First-principles data

We ran PBEsol on tetragonal LiBaN (P4_2/mmc, No. 131) and found that its mean atomic volume is 20.1 A^3/atom.
We ran HSE06 on tetragonal Ag2ZnSe4 (I4_1/a, No. 88) (cell parameters taken from Ag2CdSe4) and found that its near-Fermi-level density of states (DOS, window half-width ≈ 0.4 eV) is 0.219 states/eV per atom.
When monoclinic ordered Ga0.25Al0.75P0.75Sb0.25 (Cm, No. 8) (P = 1 GPa) is calculated with HSE06, the lowest optical phonon frequency at Γ (imaginary shown as negative) is 64.67 cm⁻¹.
When monoclinic PbGe2Te3 (Cm, No. 8) ((001) biaxial strain, ε = +2%) is calculated with r2SCAN (remark: doubtful), the mean clamped-ion dielectric constant is 20.59 and the long-wavelength index of refraction (isotropic average) is 4.538.